Si_2O≡Si dangling bond near the Si(001)/Al<sub>2</sub>O<sub>3</sub> interface, 0.6 Å into the Si from interface 1, the upper (001) face of Si against Al2O3, total charge 0, reaction: among the atoms of Si-H + HCl, a step that breaks Si-H and O-H and forms Si-Cl, Al-O and H-H by RPBE (remark: one path at one site in one model; the products have a lower arrangement; not checked against measurements) -> reaction energy ΔE<sub>r</sub> (E<sub>FS</sub> − E<sub>IS</sub>) 0.29 eV
regular Al-O bond near the interface of Al<sub>2</sub>SiO<sub>5</sub> on GaN(0001), 1.4 Å into the amorphous Al2SiO5 from interface 1, the Ga face, (0001), of GaN against Al2SiO5, total charge 0, reaction: among the atoms of Al-O + HF, a step that breaks O-H, O-Al, O-Al, Al-F, Al-O and Al-F and forms O-H, Al-O, Al-F and Al-O by RPBE (remark: one path at one site in one model; an end point may not be fully relaxed; the path dips below its end; not checked against measurements) -> reaction energy ΔE<sub>r</sub> (E<sub>FS</sub> − E<sub>IS</sub>) 0.23 eV